Relaxed structures from a DFT study of a vacancy of Al at the 180° domain wall on (21-30) in wurtzite AlN

They can include metastable forms and reference structures, such as a clean host or a free molecule. Learned potentials proposed many of the starting structures, and made any amorphous part.

The defect with the wall at one place (Al161N162, charge -3), relaxed in r2SCAN+rVV10:
323
Lattice="14.9181 0 0 0 8.2116 0 -0.0002 2.931 27.5021" pbc="T T T"
N 2.651 0.243 0.391
N 7.623 0.241 0.382
N 12.59 0.244 0.382
Al 4.563 0.254 0.382
Al 9.538 0.254 0.37
Al 14.504 0.255 0.382
N 0.161 1.986 0.728
Al 2.074 1.973 0.716
N 5.137 1.985 0.726
Al 7.051 1.972 0.713
N 10.105 1.987 0.719
Al 12.021 1.975 0.709
N 2.646 5.53 1.407
Al 4.564 5.532 1.404
N 7.618 5.528 1.401
Al 9.538 5.531 1.397
N 12.587 5.53 1.401
Al 14.506 5.533 1.403
N 0.172 7.282 1.724
Al 2.058 7.275 1.702
N 5.149 7.28 1.722
Al 7.035 7.274 1.698
N 10.118 7.282 1.716
Al 12.004 7.276 1.696
N 2.657 2.592 2.398
Al 4.548 2.59 2.384
N 7.63 2.591 2.395
Al 9.521 2.59 2.38
N 12.6 2.592 2.394
Al 14.491 2.591 2.384
N 0.169 4.345 2.735
Al 2.061 4.349 2.72
N 5.145 4.343 2.734
Al 7.036 4.348 2.719
N 10.115 4.344 2.732
Al 12.007 4.349 2.718
N 2.651 7.869 3.407
Al 4.548 7.87 3.406
N 7.624 7.868 3.405
Al 9.521 7.87 3.404
N 12.594 7.869 3.405
Al 14.491 7.871 3.407
N 0.164 1.418 3.748
Al 2.062 1.415 3.744
N 5.138 1.417 3.747
Al 7.036 1.414 3.743
N 10.11 1.418 3.746
Al 12.008 1.416 3.743
N 2.651 4.933 4.421
Al 4.548 4.932 4.423
N 7.625 4.932 4.42
Al 9.521 4.932 4.422
N 12.595 4.933 4.421
Al 14.492 4.933 4.423
N 0.163 6.693 4.757
Al 2.063 6.693 4.755
N 5.138 6.692 4.756
Al 7.037 6.693 4.755
N 10.109 6.693 4.757
Al 12.008 6.694 4.755
N 2.651 2.002 5.437
Al 4.55 2.001 5.44
N 7.624 2.001 5.437
Al 9.523 2.001 5.44
N 12.595 2.002 5.438
Al 14.494 2.002 5.44
N 0.164 3.762 5.773
Al 2.061 3.762 5.772
N 5.139 3.761 5.773
Al 7.035 3.762 5.773
N 10.11 3.762 5.774
Al 12.007 3.763 5.774
N 2.651 7.278 6.446
N 7.625 7.277 6.447
N 12.595 7.278 6.448
Al 4.549 7.279 6.45
Al 9.523 7.279 6.453
Al 14.493 7.28 6.451
N 0.163 0.826 6.787
Al 2.06 0.824 6.789
N 5.138 0.825 6.787
Al 7.035 0.823 6.79
N 10.11 0.826 6.791
Al 12.006 0.825 6.793
Al 4.549 4.346 7.474
N 7.631 4.349 7.461
Al 9.522 4.345 7.478
Al 14.493 4.346 7.476
N 2.657 4.351 7.459
N 12.601 4.351 7.463
N 0.169 6.104 7.794
Al 2.059 6.104 7.81
N 5.145 6.102 7.795
Al 7.036 6.104 7.812
N 10.115 6.103 7.801
Al 12.005 6.105 7.815
N 2.661 1.413 8.473
Al 4.547 1.419 8.494
N 7.634 1.412 8.476
Al 9.521 1.419 8.5
N 12.603 1.414 8.479
Al 14.491 1.42 8.496
N 0.159 3.164 8.787
Al 2.076 3.161 8.791
N 5.134 3.164 8.787
Al 7.052 3.161 8.794
N 10.103 3.166 8.796
Al 12.024 3.164 8.8
N 2.65 6.71 9.464
Al 4.563 6.722 9.475
N 7.622 6.707 9.472
Al 9.538 6.72 9.487
N 12.588 6.71 9.473
Al 14.503 6.723 9.475
Al 2.074 8.439 9.817
Al 7.051 8.438 9.82
Al 12.021 8.442 9.827
N 0.163 8.452 9.806
N 5.138 8.451 9.807
N 10.106 8.452 9.817
Al 0.263 3.773 10.582
N 2.18 3.761 10.554
Al 5.235 3.771 10.579
N 7.151 3.759 10.561
Al 10.211 3.773 10.591
N 12.123 3.762 10.566
Al 2.751 5.491 10.909
N 4.667 5.504 10.886
Al 7.723 5.49 10.919
N 9.636 5.505 10.905
Al 12.699 5.493 10.927
N 14.612 5.506 10.878
N 2.182 9.048 11.575
N 7.152 9.047 11.582
Al 10.208 9.05 11.617
N 12.123 9.05 11.588
Al 0.259 9.054 11.607
Al 5.23 9.05 11.604
Al 2.756 2.583 11.905
N 4.646 2.586 11.888
Al 7.734 2.581 11.91
N 9.62 2.587 11.903
Al 12.711 2.585 11.92
N 14.595 2.589 11.889
Al 0.275 6.111 12.568
N 2.167 6.112 12.554
Al 5.242 6.107 12.575
N 7.132 6.11 12.57
Al 10.221 6.106 12.598
N 12.105 6.11 12.578
Al 2.754 7.864 12.92
N 4.647 7.858 12.901
Al 7.727 7.865 12.927
N 9.616 7.86 12.918
Al 12.705 7.866 12.937
N 14.593 7.856 12.893
Al 0.258 3.183 13.627
N 2.163 3.175 13.579
Al 5.23 3.176 13.607
N 7.128 3.174 13.585
Al 10.219 3.177 13.623
N 12.11 3.177 13.596
Al 2.741 4.935 13.941
N 4.645 4.936 13.902
Al 7.719 4.931 13.947
N 9.61 4.931 13.928
N 14.6 4.951 13.876
Al 12.713 4.935 13.973
Al 0.263 8.434 14.623
N 2.165 8.441 14.592
Al 5.226 8.445 14.619
N 7.123 8.45 14.599
Al 10.212 8.45 14.638
N 12.099 8.452 14.607
N 4.64 1.986 14.923
N 9.605 1.997 14.943
N 14.597 1.961 14.908
Al 2.733 1.993 14.957
Al 7.713 1.998 14.959
Al 12.709 2.003 14.983
N 2.161 5.527 15.6
Al 5.224 5.517 15.621
N 7.122 5.524 15.611
N 12.067 5.526 15.624
Al 0.25 5.505 15.655
Al 10.192 5.515 15.653
N 14.581 7.278 15.946
Al 2.733 7.271 15.98
N 4.641 7.278 15.956
Al 7.705 7.278 15.974
N 9.592 7.279 15.963
Al 12.69 7.269 15.988
N 2.16 2.572 16.624
Al 5.218 2.582 16.637
N 7.118 2.572 16.635
N 12.066 2.573 16.648
Al 0.247 2.615 16.655
Al 10.192 2.588 16.663
N 14.53 4.277 16.764
N 4.656 4.321 16.896
Al 2.714 4.342 16.982
Al 7.656 4.349 17.009
N 9.565 4.343 16.986
Al 12.752 4.341 17.004
N 2.157 7.87 17.646
Al 0.239 7.841 17.69
Al 5.214 7.875 17.668
N 7.113 7.864 17.651
Al 10.19 7.855 17.675
N 12.066 7.854 17.655
Al 2.721 9.626 17.999
N 4.634 9.636 17.993
Al 7.699 9.616 18.002
N 9.585 9.617 18.001
Al 12.697 9.609 18.003
N 14.584 9.634 17.972
N 2.606 4.923 18.675
Al 4.953 4.926 18.678
N 7.021 4.925 18.678
Al 10.199 4.926 18.679
N 12.074 4.921 18.678
Al 2.708 6.685 19.015
Al 7.652 6.663 19.012
N 9.563 6.68 19.017
Al 12.756 6.665 19.01
N 4.654 6.765 19.035
N 14.543 6.852 19.048
Al 0.234 10.213 19.695
N 2.155 10.184 19.699
Al 5.211 10.196 19.703
N 7.111 10.192 19.697
Al 10.195 10.212 19.689
N 12.072 10.194 19.69
Al 2.706 3.747 20.029
Al 7.655 3.765 20.011
N 9.566 3.754 20.031
Al 12.758 3.754 20.011
N 4.653 3.702 20.102
N 14.539 3.611 20.193
Al 0.245 7.243 20.675
N 2.16 7.269 20.735
Al 5.218 7.28 20.714
N 7.117 7.275 20.729
Al 10.194 7.27 20.694
N 12.069 7.268 20.72
Al 2.724 9.025 21.045
Al 7.708 9.031 21.042
Al 12.717 9.022 21.02
N 4.633 9.029 21.079
N 9.598 9.033 21.055
N 14.6 9.001 21.097
Al 0.248 4.324 21.694
Al 5.223 4.331 21.734
N 7.122 4.342 21.746
Al 10.194 4.34 21.704
N 12.07 4.347 21.733
N 2.16 4.338 21.756
Al 12.694 6.094 22.038
Al 2.736 6.091 22.052
N 4.643 6.095 22.084
Al 7.709 6.099 22.058
N 9.597 6.1 22.073
N 14.583 6.087 22.093
Al 0.253 9.633 22.734
Al 5.221 9.623 22.744
Al 10.214 9.621 22.724
N 12.105 9.623 22.746
N 2.162 9.624 22.767
N 7.123 9.621 22.756
Al 12.714 3.176 23.043
Al 2.741 3.172 23.077
N 4.644 3.167 23.118
Al 7.72 3.168 23.068
N 9.61 3.166 23.087
N 14.598 3.171 23.146
Al 0.261 6.686 23.741
Al 10.213 6.688 23.737
N 2.164 6.685 23.778
Al 5.23 6.687 23.752
N 7.129 6.688 23.774
N 12.105 6.689 23.768
Al 2.747 8.443 24.086
N 4.648 8.444 24.12
Al 7.725 8.445 24.082
N 9.62 8.447 24.104
Al 12.707 8.446 24.071
N 14.599 8.445 24.124
Al 0.272 3.759 24.787
N 2.166 3.763 24.802
Al 5.24 3.755 24.781
N 7.132 3.761 24.786
Al 10.22 3.754 24.759
N 12.105 3.761 24.778
Al 2.756 5.515 25.112
N 4.649 5.512 25.131
Al 7.731 5.513 25.107
N 9.619 5.511 25.117
Al 12.707 5.514 25.099
N 14.595 5.516 25.136
Al 0.275 9.042 25.792
N 2.164 9.036 25.808
Al 5.247 9.04 25.794
N 7.134 9.035 25.799
Al 10.224 9.042 25.782
N 12.108 9.037 25.796
Al 2.747 10.784 26.097
N 4.67 10.785 26.126
Al 7.72 10.784 26.087
N 9.638 10.787 26.109
Al 12.697 10.787 26.081
N 14.616 10.786 26.133
Al 0.263 6.135 26.782
N 2.18 6.12 26.804
Al 5.236 6.132 26.782
N 7.151 6.118 26.796
Al 10.21 6.132 26.77
N 12.122 6.12 26.793
Al 2.75 7.851 27.118
N 4.666 7.862 27.141
Al 7.724 7.85 27.112
N 9.637 7.863 27.131
Al 12.697 7.852 27.108
N 14.611 7.864 27.142

The defect with the wall at one place (Al161N162, charge -3), relaxed in r2SCAN+rVV10:
323
Lattice="14.9181 0 0 0 8.2116 0 -0.0002 2.931 27.5021" pbc="T T T"
N 2.633 0.243 0.372
N 7.605 0.24 0.367
N 12.576 0.242 0.36
Al 4.545 0.254 0.397
Al 9.521 0.252 0.385
Al 14.493 0.254 0.387
N 0.144 1.987 0.684
Al 2.057 1.974 0.733
N 5.12 1.986 0.711
Al 7.033 1.971 0.725
N 10.088 1.985 0.692
Al 12.005 1.972 0.715
N 2.633 5.531 1.394
Al 4.548 5.531 1.423
N 7.604 5.528 1.388
Al 9.525 5.531 1.409
N 12.574 5.529 1.381
Al 14.498 5.535 1.413
N 0.161 7.282 1.694
Al 2.045 7.277 1.726
N 5.136 7.28 1.709
Al 7.022 7.274 1.716
N 10.11 7.279 1.694
Al 12 7.275 1.711
N 2.651 2.591 2.383
Al 4.535 2.587 2.404
N 7.624 2.591 2.376
Al 9.515 2.588 2.382
N 12.589 2.593 2.36
Al 14.481 2.592 2.374
N 0.163 4.338 2.699
Al 2.052 4.347 2.743
N 5.141 4.341 2.724
Al 7.029 4.346 2.733
N 10.109 4.339 2.707
Al 12.003 4.345 2.726
N 2.646 7.87 3.401
Al 4.537 7.87 3.429
N 7.628 7.867 3.391
Al 9.527 7.869 3.413
N 12.593 7.867 3.385
Al 14.499 7.876 3.433
N 0.157 1.432 3.682
N 5.146 1.413 3.735
N 10.112 1.417 3.708
Al 12.016 1.416 3.747
Al 2.043 1.417 3.779
Al 7.037 1.412 3.753
N 2.658 4.934 4.413
Al 4.545 4.931 4.444
N 7.633 4.931 4.405
Al 9.531 4.926 4.426
N 12.591 4.922 4.398
Al 14.494 4.915 4.429
N 0.16 6.654 4.714
N 5.152 6.69 4.749
N 10.116 6.679 4.729
Al 2.048 6.696 4.789
Al 7.044 6.691 4.765
Al 12.023 6.686 4.763
N 2.69 2.007 5.43
N 7.635 2.005 5.417
Al 9.533 1.998 5.427
N 12.596 2.008 5.406
Al 4.564 1.996 5.458
Al 14.507 1.986 5.461
Al 2.067 3.75 5.794
N 0.175 3.759 5.752
N 5.165 3.76 5.769
Al 7.052 3.759 5.78
N 10.116 3.759 5.762
Al 12.024 3.753 5.786
N 7.639 7.265 6.441
Al 9.539 7.275 6.443
N 12.597 7.265 6.43
N 2.691 7.266 6.454
Al 4.565 7.281 6.47
Al 14.51 7.308 6.461
N 0.227 0.758 6.569
N 10.101 0.803 6.704
Al 2.005 0.823 6.81
N 5.191 0.824 6.792
Al 7.1 0.83 6.815
Al 12.044 0.824 6.789
N 2.691 4.335 7.461
Al 4.567 4.336 7.481
N 7.644 4.345 7.457
Al 14.518 4.323 7.496
Al 9.543 4.356 7.474
N 12.599 4.352 7.452
N 0.172 6.115 7.778
Al 2.059 6.09 7.809
N 5.172 6.099 7.807
Al 7.058 6.098 7.808
N 10.123 6.117 7.799
Al 12.036 6.107 7.805
N 2.683 1.402 8.484
Al 4.558 1.408 8.485
N 7.735 1.406 8.484
Al 9.798 1.407 8.485
N 12.161 1.404 8.482
Al 2.001 3.147 8.816
Al 7.104 3.144 8.818
N 5.193 3.161 8.823
N 10.103 3.245 8.84
Al 12.05 3.165 8.82
N 0.214 3.335 8.854
N 2.685 6.675 9.496
Al 4.562 6.693 9.495
N 7.646 6.674 9.503
Al 9.547 6.678 9.509
N 12.602 6.665 9.505
Al 14.523 6.694 9.501
Al 1.999 8.447 9.818
N 5.191 8.447 9.837
Al 12.052 8.441 9.834
Al 7.101 8.457 9.817
N 10.105 8.396 9.907
N 0.218 8.303 10
N 2.688 3.749 10.526
Al 14.512 3.724 10.482
Al 4.563 3.751 10.501
N 7.64 3.756 10.534
Al 9.54 3.761 10.52
N 12.597 3.75 10.541
Al 2.039 5.504 10.826
Al 7.049 5.513 10.848
N 0.157 5.482 10.903
N 5.16 5.515 10.861
N 10.123 5.511 10.885
Al 12.033 5.506 10.851
N 2.687 9.04 11.54
Al 4.563 9.033 11.51
Al 9.534 9.024 11.54
Al 14.509 9.017 11.501
N 7.635 9.035 11.551
N 12.597 9.031 11.563
Al 2.063 2.575 11.845
N 0.173 2.568 11.899
N 5.16 2.581 11.879
Al 7.048 2.58 11.864
N 10.113 2.577 11.89
Al 12.02 2.572 11.858
Al 4.542 6.102 12.531
Al 14.503 6.114 12.54
N 2.651 6.104 12.552
N 7.634 6.103 12.563
Al 9.536 6.105 12.55
N 12.594 6.105 12.574
Al 2.043 7.869 12.85
N 5.147 7.858 12.894
Al 7.037 7.861 12.874
N 10.113 7.86 12.924
Al 12.015 7.864 12.883
N 0.158 7.863 12.952
Al 4.543 3.169 13.543
Al 14.495 3.168 13.547
N 2.652 3.17 13.574
N 7.627 3.169 13.58
Al 9.526 3.168 13.558
N 12.592 3.166 13.584
N 0.157 4.926 13.93
Al 2.049 4.928 13.878
N 5.136 4.928 13.911
Al 7.031 4.926 13.888
N 10.109 4.925 13.926
Al 12.009 4.924 13.893
Al 4.536 8.447 14.565
Al 9.517 8.447 14.588
N 2.651 8.454 14.584
N 7.624 8.454 14.592
N 12.59 8.456 14.608
Al 14.484 8.452 14.594
N 0.161 1.998 14.943
Al 2.049 1.995 14.905
N 5.137 1.992 14.923
Al 7.025 1.994 14.913
N 10.107 1.993 14.938
Al 12 1.996 14.919
N 2.648 5.519 15.602
Al 4.532 5.523 15.588
N 7.622 5.516 15.605
Al 9.509 5.521 15.6
N 12.592 5.517 15.615
Al 14.481 5.524 15.598
N 0.14 7.267 15.939
Al 2.058 7.269 15.887
N 5.118 7.268 15.915
Al 7.036 7.265 15.894
N 10.086 7.266 15.932
Al 12.009 7.265 15.903
N 2.634 2.601 16.599
Al 4.546 2.613 16.576
N 7.604 2.599 16.603
Al 9.52 2.613 16.588
N 12.576 2.601 16.61
Al 14.493 2.616 16.588
N 0.145 4.345 16.949
Al 2.059 4.334 16.915
N 5.119 4.344 16.937
Al 7.032 4.332 16.918
N 10.09 4.343 16.947
Al 12.006 4.332 16.924
Al 0.252 7.879 17.691
N 2.166 7.868 17.691
Al 5.218 7.878 17.678
N 7.132 7.865 17.69
Al 10.193 7.878 17.69
N 12.104 7.867 17.699
Al 2.735 9.599 18.017
N 4.651 9.611 18.027
Al 7.705 9.596 18.021
N 9.619 9.609 18.034
Al 12.681 9.596 18.025
N 14.594 9.61 18.036
Al 0.249 4.945 18.711
N 2.169 4.942 18.71
Al 5.217 4.943 18.705
N 7.137 4.94 18.709
Al 10.192 4.944 18.713
N 12.11 4.942 18.715
Al 2.751 6.688 19.005
N 4.638 6.694 19.024
Al 7.721 6.686 19.006
N 9.607 6.693 19.03
Al 12.697 6.687 19.01
N 14.584 6.694 19.032
Al 0.265 10.215 19.692
N 2.156 10.216 19.702
Al 5.235 10.213 19.688
N 7.126 10.215 19.703
Al 10.208 10.214 19.692
N 12.099 10.216 19.706
Al 2.749 3.762 20.026
N 4.641 3.756 20.04
Al 7.719 3.76 20.027
N 9.611 3.756 20.043
Al 12.695 3.761 20.029
N 14.587 3.757 20.043
Al 0.264 7.284 20.715
N 2.161 7.281 20.713
Al 5.235 7.283 20.712
N 7.131 7.28 20.713
Al 10.208 7.283 20.715
N 12.104 7.281 20.715
Al 2.748 9.039 21.051
N 4.646 9.041 21.054
Al 7.719 9.038 21.051
N 9.617 9.041 21.055
Al 12.694 9.039 21.052
N 14.592 9.042 21.056
Al 0.263 4.345 21.731
N 2.16 4.345 21.729
Al 5.234 4.344 21.73
N 7.131 4.344 21.728
Al 10.207 4.344 21.731
N 12.104 4.345 21.729
Al 2.747 6.106 22.064
N 4.646 6.105 22.065
Al 7.718 6.105 22.063
N 9.617 6.104 22.064
Al 12.693 6.106 22.063
N 14.592 6.105 22.065
Al 0.261 9.626 22.748
N 2.161 9.626 22.746
Al 5.232 9.625 22.748
N 7.131 9.625 22.745
Al 10.206 9.625 22.748
N 12.105 9.626 22.746
Al 2.749 3.175 23.083
N 4.646 3.174 23.083
Al 7.72 3.174 23.081
N 9.617 3.173 23.081
Al 12.695 3.174 23.081
N 14.592 3.175 23.081
Al 0.263 6.693 23.759
N 2.161 6.69 23.756
Al 5.233 6.692 23.761
N 7.131 6.689 23.756
Al 10.206 6.691 23.759
N 12.104 6.69 23.754
Al 2.749 8.448 24.101
N 4.646 8.45 24.099
Al 7.72 8.447 24.098
N 9.617 8.449 24.096
Al 12.695 8.447 24.097
N 14.592 8.45 24.096
Al 0.263 3.759 24.784
N 2.155 3.763 24.771
Al 5.233 3.757 24.786
N 7.125 3.762 24.769
Al 10.207 3.758 24.782
N 12.098 3.763 24.767
Al 2.75 5.518 25.123
N 4.641 5.515 25.109
Al 7.72 5.516 25.12
N 9.61 5.514 25.103
Al 12.696 5.517 25.118
N 14.587 5.516 25.102
Al 0.265 9.044 25.804
N 2.152 9.037 25.787
Al 5.235 9.043 25.808
N 7.121 9.036 25.784
Al 10.209 9.043 25.802
N 12.095 9.036 25.781
Al 2.732 10.788 26.108
N 4.652 10.789 26.104
Al 7.703 10.785 26.102
N 9.622 10.787 26.095
Al 12.679 10.785 26.099
N 14.597 10.788 26.095
Al 0.252 6.136 26.783
N 2.167 6.123 26.781
Al 5.218 6.132 26.795
N 7.133 6.119 26.78
Al 10.193 6.134 26.783
N 12.105 6.122 26.772
Al 2.734 7.854 27.135
N 4.649 7.864 27.125
Al 7.705 7.851 27.128
N 9.617 7.863 27.115
Al 12.682 7.851 27.125
N 14.593 7.864 27.113

The defect with the wall at one place (Al161N162, charge -3), relaxed in r2SCAN+rVV10:
323
Lattice="14.9181 0 0 0 8.2116 0 -0.0002 2.931 27.5021" pbc="T T T"
N 2.641 0.243 0.375
N 7.615 0.242 0.373
N 12.584 0.243 0.374
Al 4.555 0.256 0.383
Al 9.529 0.255 0.381
Al 14.499 0.257 0.383
N 0.152 1.988 0.715
Al 2.067 1.973 0.721
N 5.128 1.987 0.714
Al 7.043 1.973 0.719
N 10.099 1.988 0.713
Al 12.014 1.974 0.72
N 2.637 5.53 1.393
Al 4.556 5.533 1.407
N 7.61 5.529 1.392
Al 9.53 5.532 1.406
N 12.579 5.53 1.394
Al 14.5 5.534 1.406
N 0.165 7.283 1.708
Al 2.052 7.276 1.705
N 5.14 7.282 1.708
Al 7.027 7.275 1.704
N 10.111 7.282 1.708
Al 11.998 7.276 1.706
N 2.649 2.593 2.386
Al 4.54 2.59 2.388
N 7.624 2.592 2.385
Al 9.515 2.59 2.389
N 12.594 2.593 2.387
Al 14.485 2.592 2.39
N 0.163 4.346 2.719
N 5.138 4.344 2.721
Al 7.029 4.349 2.724
N 10.109 4.344 2.724
Al 2.054 4.35 2.724
Al 12.001 4.35 2.728
N 2.645 7.87 3.394
Al 4.541 7.871 3.411
N 7.619 7.869 3.394
Al 9.516 7.871 3.413
N 12.589 7.87 3.397
Al 14.486 7.873 3.413
N 0.157 1.418 3.736
N 5.133 1.417 3.734
Al 7.031 1.414 3.749
N 10.106 1.417 3.738
Al 2.054 1.415 3.75
Al 12.004 1.416 3.755
N 2.646 4.935 4.407
Al 4.542 4.933 4.424
N 7.622 4.933 4.408
Al 9.518 4.933 4.429
N 12.589 4.934 4.413
Al 14.486 4.936 4.424
N 0.157 6.696 4.746
N 5.134 6.692 4.745
N 10.106 6.693 4.749
Al 2.056 6.694 4.761
Al 7.033 6.693 4.76
Al 12.006 6.696 4.767
N 2.646 2.001 5.427
Al 4.543 2 5.444
N 7.624 2 5.427
Al 9.523 2 5.449
N 12.59 2.002 5.434
Al 14.491 2.002 5.452
N 0.159 3.764 5.747
Al 2.054 3.762 5.774
N 5.139 3.759 5.753
Al 7.033 3.76 5.774
N 10.107 3.761 5.765
Al 12.005 3.763 5.786
N 2.647 7.279 6.436
N 7.625 7.277 6.436
N 12.59 7.279 6.445
Al 4.542 7.279 6.455
Al 9.523 7.28 6.461
Al 14.49 7.285 6.463
N 0.154 0.829 6.785
Al 2.049 0.825 6.801
N 5.138 0.823 6.774
Al 7.031 0.822 6.792
N 10.111 0.825 6.784
Al 12.011 0.827 6.813
N 2.665 4.353 7.438
N 7.631 4.35 7.446
Al 4.548 4.345 7.467
Al 9.521 4.344 7.483
N 12.593 4.349 7.462
Al 14.491 4.344 7.469
N 0.165 6.096 7.778
Al 2.054 6.099 7.814
N 5.147 6.098 7.781
Al 7.033 6.102 7.81
N 10.111 6.101 7.796
Al 12.005 6.105 7.829
N 2.668 1.411 8.465
Al 4.545 1.418 8.497
N 7.631 1.409 8.466
Al 9.517 1.417 8.504
N 12.598 1.417 8.491
Al 14.494 1.432 8.542
N 0.183 3.176 8.737
Al 2.074 3.165 8.785
N 5.142 3.164 8.761
Al 7.055 3.161 8.79
N 10.086 3.162 8.79
Al 12.016 3.168 8.827
N 2.662 6.698 9.454
Al 4.562 6.711 9.475
N 7.615 6.704 9.461
Al 9.532 6.715 9.492
N 12.58 6.711 9.476
Al 14.503 6.707 9.483
N 0.188 8.41 9.775
Al 2.072 8.425 9.815
N 5.145 8.437 9.789
Al 7.051 8.435 9.817
N 10.088 8.448 9.813
Al 12.015 8.443 9.853
N 2.192 3.766 10.534
N 7.146 3.763 10.548
Al 0.262 3.758 10.593
Al 5.231 3.771 10.562
Al 10.179 3.769 10.601
N 12.064 3.774 10.577
Al 2.74 5.486 10.918
N 4.67 5.506 10.895
Al 7.702 5.491 10.917
N 9.604 5.504 10.909
Al 12.695 5.479 10.935
N 14.604 5.501 10.884
N 14.518 2.506 11.645
N 2.195 9.033 11.564
Al 5.221 9.042 11.587
N 7.145 9.031 11.581
N 12.065 9.04 11.611
Al 0.257 9.076 11.601
Al 10.177 9.052 11.621
N 4.669 2.562 11.815
Al 2.747 2.577 11.89
Al 7.669 2.585 11.926
N 9.564 2.586 11.912
Al 12.753 2.575 11.911
Al 0.254 6.086 12.605
N 2.165 6.115 12.564
Al 5.229 6.117 12.586
N 7.118 6.108 12.574
Al 10.204 6.099 12.593
N 12.074 6.102 12.576
Al 2.736 7.867 12.914
N 4.643 7.873 12.917
Al 7.709 7.856 12.922
N 9.587 7.852 12.929
Al 12.708 7.855 12.921
N 14.591 7.874 12.89
N 2.616 3.163 13.587
Al 4.963 3.171 13.602
N 7.027 3.167 13.598
Al 10.21 3.171 13.605
N 12.084 3.164 13.597
Al 2.715 4.925 13.933
Al 7.661 4.903 13.935
N 9.572 4.923 13.938
Al 12.765 4.906 13.931
N 4.661 5.009 13.954
N 14.553 5.096 13.963
N 2.161 8.423 14.617
Al 5.218 8.436 14.627
N 7.117 8.432 14.619
N 12.079 8.434 14.613
Al 0.241 8.451 14.616
Al 10.203 8.451 14.614
Al 2.709 1.989 14.944
Al 7.659 2.006 14.931
Al 12.763 1.995 14.93
N 4.657 1.942 15.021
N 9.572 1.995 14.951
N 14.546 1.851 15.108
Al 0.25 5.483 15.593
Al 5.222 5.521 15.634
N 7.122 5.516 15.65
Al 10.199 5.511 15.615
N 12.075 5.509 15.64
N 2.165 5.509 15.652
Al 12.721 7.263 15.941
N 14.604 7.241 16.015
Al 2.727 7.266 15.964
N 4.637 7.27 15.999
Al 7.712 7.272 15.964
N 9.601 7.273 15.977
Al 0.251 2.565 16.612
Al 10.197 2.581 16.625
N 2.163 2.579 16.674
Al 5.226 2.572 16.654
N 7.125 2.583 16.667
N 12.073 2.587 16.654
Al 2.738 4.332 16.971
N 4.645 4.336 17.004
Al 7.711 4.34 16.979
N 9.6 4.341 16.994
Al 12.696 4.335 16.958
N 14.586 4.328 17.012
Al 10.217 7.861 17.645
Al 0.256 7.874 17.651
N 2.163 7.864 17.685
Al 5.223 7.864 17.663
N 7.123 7.862 17.677
N 12.106 7.863 17.666
Al 2.74 9.623 17.999
N 4.644 9.618 18.038
Al 7.719 9.62 17.992
N 9.61 9.616 18.009
Al 12.712 9.627 17.967
N 14.598 9.621 18.065
Al 0.26 4.927 18.661
N 2.164 4.929 18.696
Al 5.229 4.928 18.673
N 7.128 4.931 18.695
Al 10.213 4.928 18.659
N 12.104 4.932 18.688
Al 2.743 6.688 19.01
N 4.645 6.686 19.038
Al 7.722 6.689 19.007
N 9.618 6.688 19.023
Al 12.704 6.691 18.996
N 14.597 6.687 19.041
Al 0.267 10.213 19.703
N 2.168 10.211 19.724
Al 5.235 10.209 19.698
N 7.134 10.209 19.71
Al 10.215 10.208 19.676
N 12.107 10.209 19.701
Al 2.75 3.758 20.028
Al 7.725 3.757 20.023
N 9.62 3.756 20.039
Al 12.701 3.756 20.015
N 4.65 3.757 20.052
N 14.597 3.762 20.057
Al 0.266 7.279 20.705
N 2.166 7.278 20.729
Al 5.238 7.276 20.707
N 7.136 7.277 20.722
Al 10.216 7.277 20.695
N 12.11 7.278 20.717
Al 2.753 9.036 21.05
Al 7.728 9.036 21.042
Al 12.702 9.038 21.034
N 4.653 9.034 21.072
N 9.624 9.036 21.056
N 14.598 9.036 21.079
Al 0.268 4.348 21.724
N 2.167 4.347 21.743
Al 5.24 4.345 21.724
N 7.138 4.345 21.736
Al 10.215 4.343 21.713
N 12.111 4.345 21.732
Al 2.754 6.105 22.063
N 4.653 6.103 22.08
Al 7.729 6.104 22.058
N 9.625 6.103 22.07
Al 12.701 6.104 22.053
N 14.598 6.106 22.081
Al 0.268 9.624 22.748
Al 5.241 9.623 22.746
Al 10.215 9.623 22.735
N 2.168 9.625 22.762
N 7.141 9.624 22.754
N 12.112 9.624 22.75
Al 2.756 3.173 23.076
N 4.654 3.173 23.093
Al 7.731 3.173 23.072
N 9.626 3.173 23.085
Al 12.703 3.173 23.069
N 14.599 3.175 23.094
Al 10.216 6.691 23.749
Al 0.269 6.693 23.757
N 2.168 6.69 23.77
Al 5.243 6.691 23.756
N 7.141 6.688 23.765
N 12.113 6.689 23.763
Al 2.758 8.447 24.095
N 4.655 8.448 24.111
Al 7.732 8.447 24.09
N 9.627 8.449 24.103
Al 12.703 8.447 24.088
N 14.599 8.45 24.113
Al 0.27 3.759 24.779
N 2.163 3.763 24.781
Al 5.244 3.757 24.778
N 7.136 3.762 24.776
Al 10.217 3.757 24.772
N 12.108 3.762 24.775
Al 2.759 5.516 25.117
N 4.65 5.514 25.119
Al 7.733 5.516 25.114
N 9.623 5.514 25.114
Al 12.704 5.516 25.113
N 14.594 5.515 25.119
Al 0.273 9.044 25.801
N 2.16 9.037 25.797
Al 5.247 9.043 25.8
N 7.134 9.036 25.792
Al 10.219 9.043 25.794
N 12.105 9.037 25.792
Al 2.743 10.786 26.097
N 4.664 10.789 26.109
Al 7.717 10.786 26.094
N 9.636 10.789 26.106
Al 12.688 10.787 26.094
N 14.608 10.79 26.11
Al 0.257 6.134 26.786
N 2.172 6.12 26.791
Al 5.231 6.133 26.785
N 7.147 6.119 26.788
Al 10.204 6.133 26.782
N 12.118 6.119 26.788
Al 2.744 7.851 27.122
N 4.659 7.864 27.128
Al 7.718 7.851 27.12
N 9.632 7.864 27.126
Al 12.688 7.852 27.12
N 14.602 7.865 27.129
